Calculated properties

Q: What does GFN1-xTB (tight binding) give for Bi3Te2Se (#156) (-0.8% (0001) biaxial strain)?
A: The volume is 29.4 Å³/atom.

Task: estimate the MACE-MPA-0 (machine-learned potential) result for Ta12Pt2AgAl (#10).
Answer: energy of formation -0.20 eV/atom

Q: What does DFT (PBEsol) give for ordered Hf0.5Zr0.5Si0.5Ge0.5 (#6)?
A: The density is 8.809 g/cm³, the mean distance to the nearest neighbour is 2.600 Å, the lattice constant a is 5.301 Å, the lattice constant b is 3.771 Å, the lattice constant c is 7.470 Å and the β of the conventional cell is 110.7 °.

Task: estimate the DFT (PBE) result for L10 TiGa (at p = 3 GPa).
Answer: volume 15.4 Å³/atom